Calculated properties

Calculations on the band of the antisymmetric Si-H stretch of SiH3 bonded to Ge (2 modes per cell) at the reacting site after the step SiH3CH3(g) → SiH3* + CH3* (at the two atoms of one dimer (bare Ge and bare Ge)) on otherwise H-covered Si(001)-2×1 (2.4 nm² cell) with r2SCAN+rVV10 (remark: the product may have lower forms) yield an intensity-weighted mean harmonic frequency of 2214 cm^-1, an anharmonic frequency (Morse estimate) of 2137 cm^-1 and a harmonic vibrational frequency upon H-to-D isotopic substitution of 1600 cm^-1.